DFT results

(110)-oriented cubic RbCdF3 surface in #221, terminated by a half layer of F, with RbCdF beneath
functional: r²SCAN
out-of-plane displacement of outer fluorine atoms (positive away from the slab centre): -0.51 Å

(110)-oriented Hg2CdTe2Se surface in #36, Cd-terminated, with HgTeSe beneath
functional: r2SCAN+rVV10
average surface stress (f_xx + f_yy)/2 (positive in tension): 0.3 N/m

copper mercury tin selenide Cu2HgSnSe4 in #31, (100) facet, HgSnSe2-terminated, with Cu2Se2 beneath and, on the other side, Cu2Se2-terminated, with HgSnSe2 beneath
functional: r2SCAN+rVV10
mean specific surface energy: 0.50 J/m²
mean tensile surface stress averaged over in-plane directions: 0.5 N/m

barium zinc oxide BaZnO2 in #152, (0001) facet, terminated by a half layer of Ba, with O beneath
functional: r²SCAN
mean specific surface energy: 1.03 J/m²
occupied surface-state level above the bulk VBM: 0.78 eV
mean tensile surface stress averaged over in-plane directions: 0.4 N/m

lanthanum manganese tin carbide La21Mn8Sn7C12 in #225, (100) facet, terminated by 2 C, with 4 La beneath
functional: r²SCAN
vacuum work function: 2.7 eV

(010)-oriented Ag2S2O7 surface in #2, O-terminated, with O beneath, from the bulk band edges
functional: HSE06
ionization energy: 8.3 eV

(110)-oriented Fe2NiGa inverse Heusler alloy surface, Fe2NiGa-terminated, with Fe2NiGa beneath
functional: r²SCAN
vacuum work function: 4.8 eV

BaSb2F12 in P-1, F vacancy, site 2i at 0.46 0.78 0.09
functional: r2SCAN+rVV10 with HSE06 band edges
remark: further charges may be stable
ZPL energy for hole capture by the 0 charge state: 4.91 eV
E_rel (h⁺ capture at q = 0): 2.33 eV
average phonon energy for hole capture in charge state 0: 41 meV
lower limit on the Huang–Rhys factor for hole capture by a center of charge 0: 56.7
classical hole capture barrier from the configuration coordinate diagram (initial charge 0): 0.72 eV
luminescence peak if a centre of charge 0 captures a hole radiatively: 2.58 eV

strontium copper arsenide SrCuAs in #194, point defect Cu_{i}, at the allowed chemical potentials that minimize its formation energy
functional: r2SCAN with HSE06 band edges
defect formation enthalpy with the Fermi energy at midgap: 2.57 eV

BaSrAg2Te2F2 in P4mm, Li on Sr's site
functional: r2SCAN with HSE06 band edges
acceptor ionization energy (0/−): 0.07 eV
transition level ε(0/−) measured down from the CBM: 2.22 eV

C in Fd-3m, Mg on C's site next to a vacancy of C
functional: HSE06
remark: Mg_C–v_C(-4) may not be converged
pair binding energy (Fermi energy at the conduction band edge, positive means attraction): 6.23 eV

zinc-blende GaP in #216, Mg_{Ga}-O_{P} pair
functional: HSE06
acceptor ionization energy (0/−): 1.68 eV
transition level ε(0/−) measured down from the CBM: 0.56 eV
transition level ε(−/2−) measured from the VBM: 1.84 eV
transition level ε(−/2−) measured down from the CBM: 0.39 eV

(100)-oriented θ-CuAl2 surface, Cu-terminated, with Al beneath and, on the other side, Al-terminated, with Al beneath
functional: r²SCAN
mean specific surface energy: 1.52 J/m²
mean tensile surface stress averaged over in-plane directions: 0.0 N/m

Sc5Ge2.25Si0.75 in #193, randomly mixed alloy
functional: r²SCAN
atomic volume: 20 A^3/atom

M-YTaO4 in #15, point defect Ti_{Ta}
functional: r2SCAN with HSE06 band edges
remark: further charges may be stable
zero-phonon line energy E_ZPL for capture of an electron by the defect with charge 0: 4.59 eV
relaxation energy for electron capture in charge state 0: 1.24 eV
avg. phonon energy (e⁻ capture at q = 0): 54 meV
lower bound to the Huang-Rhys S factor for electron capture at a centre in charge state 0: 23.0
classical CC-diagram barrier to nonradiative electron trapping by a defect of charge 0: 2.26 eV
E_em (radiative e⁻ capture, initial charge 0): 3.35 eV

Hg2ZnS3 in Cmc21, Zn on Hg's site, in the growth that favours it most
functional: r2SCAN with HSE06 band edges
defect formation enthalpy with the Fermi energy at midgap: 0.04 eV

barium silver scandium selenide BaAgScSe3 in #11, point defect Gd_{Ag}
functional: HSE06
remark: further charges may be stable; 4f levels left out
transition level ε(2+/+) measured from the VBM: 1.30 eV
transition level ε(2+/+) measured down from the CBM: 0.11 eV
transition level ε(+/0) measured from the VBM: 1.39 eV
donor ionization energy (+/0): 0.03 eV

MnCo4Al5 in P4/mmm, neutral Al vacancy, site 2h at 0.5 0.5 0.11, Al-rich
functional: r²SCAN
remark: ends as Co on Al's site beside a vacancy of Co
E_form: 2.4 eV

LaYZn2As2O2 in #99, point defect Cr_{Zn}, at the allowed chemical potentials that minimize its formation energy
functional: r2SCAN with HSE06 band edges
remark: further charges may be stable
defect formation enthalpy with the Fermi energy at midgap: 0.46 eV

hafnium titanium nitride HfTi2N2 in #71
functional: r²SCAN
atomic volume: 12 A^3/atom

(110)-oriented cubic antiperovskite Ca3GeO surface in #221, terminated by a half layer of Ca, with CaGeO beneath, from the bulk band edges
functional: HSE06
remark: The ionisation energy lies outside the usual range, so it may be wrong
conduction band minimum below the vacuum level: 1.2 eV

(100)-oriented Rb2PuO2Cl4 surface in #12, Rb-terminated, with O beneath, from the bulk band edges
functional: HSE06
conduction band minimum below the vacuum level: 4.4 eV

(001)-oriented Sn(SCN)F surface in #62, S-terminated, with SnC beneath
functional: r2SCAN+rVV10
average surface stress (f_xx + f_yy)/2 (positive in tension): 0.2 N/m

rubidium lanthanum tungsten oxide RbLaW2O8 in #12, point defect V_{La}
functional: r2SCAN with HSE06 band edges
remark: further charges may be stable
transition level ε(3+/+) measured from the VBM: 0.67 eV
transition level ε(3+/+) measured down from the CBM: 4.53 eV
transition level ε(+/2−) measured from the VBM: 1.69 eV
transition level ε(+/2−) measured down from the CBM: 3.51 eV
transition level ε(2−/3−) measured from the VBM: 1.72 eV
transition level ε(2−/3−) measured down from the CBM: 3.48 eV